{"compound": "hydroxylated monoclinic HfO2(-111), with 2.3 terminal OH and 2.3 bridging OH per nm²", "system": "C atom (in C5HF6O2; bonded to H and 2 C) of reacted hexafluoroacetylacetone (enol) (split into C5HF6O2 (on Hf) and H (on O)), coverage 0.76 per nm²", "method": "PBEsol ΔSCF on r2SCAN+rVV10 geometries", "remark": "its lab check passed, but had no case like this; other products may be lower", "C 1s binding energy (referenced to the vacuum level of the adsorbate-free surface, calibrated to one measured line) [eV]": 290.10}